Calculated properties

r2SCAN+rVV10 gives an isolated slab with 3 metal-atom layers built from bulk P21/c Hf0.5Zr0.5O2 in the (111) orientation (Hf and Zr on alternate atomic planes, top and bottom surfaces each with 4 × (2 F in place of one O) per 49 Å² cell) (remark: not checked against measurements) a mean bond length of F bound to 3 cations (inside the film) of 2.26 Å and a mean Bader charge of F bound to 3 cations (inside the film) of -0.80 e. r2SCAN+rVV10 predicts that a free-standing (112) slab of tetragonal (P42/nmc) HfO2 with 8 cation layers (3 oxygen per 36 Å² of each face exchanged for 2 fluorine apiece, indices for lattice parameters 3.6, 3.6 and 5.2 Å) (remark: not checked against measurements; the film left that phase as it relaxed, and what it became depends on the search) has a mean bond length of F bound to 3 cations (inside the film) of 2.28 Å and a mean Bader charge of F bound to 3 cations (inside the film) of -0.80 e. r2SCAN+rVV10 predicts that a (0001) slab in vacuum with 4 cation layers cleaved from bulk wurtzite ZnO (space group P6_3mc) ((2×2) cell, F⁻(ads) on the + face, H⁺(ads) on the − face, 2 of each per 36 Å²) (remark: not checked against measurements) has an average bond length of 3-fold coordinated F at the positive polar surface of 2.15 angstrom, a mean QTAIM charge of F with 3 nearest-neighbour cations at the polarisation's positive face of -0.77 e, an average bond length of 4-fold coordinated O at the positive polar surface of 1.98 angstrom and a mean QTAIM charge of O with 4 nearest-neighbour cations at the polarisation's positive face of -1.25 e. r2SCAN+rVV10 gives a slab model of the orthorhombic Pca21 ZrO2 (101) surface (free-standing, 8 cation layers) (polarization along c, fluorine substituted for oxygen 2:1 on both surfaces, 2 O replaced per surface per 37 Å² cell) (remark: not checked against measurements; it may have no barrier to the lower form; only metastable) a mean bond length of F bound to 3 cations (inside the film) of 2.26 Å and a mean Bader charge of F bound to 3 cations (inside the film) of -0.81 e.